At the r2SCAN+rVV10 level, the band of the torsion of OH bonded to Mo (mixed with the motion of the slab's own bonds; one mode per cell) at the reacting site after the step O-MoCl4* + H2O → O-MoCl3(OH)* + HCl (earlier: MoCl5 binds at O-H and loses Cl as HCl) on alpha-cristobalite SiO$_{2}$ (101) surface carrying 4.9 × 10¹⁴ single silanols/cm² (1.6 nm² cell) (remark: such values missed their lab check in r2SCAN+rVV10; the product may have lower forms; less sure, as it couples to atoms that were held) shows a harmonic vibrational frequency of 782 cm^-1 and a vibrational wavenumber in the harmonic approximation with hydrogen exchanged for deuterium of 569 cm^-1.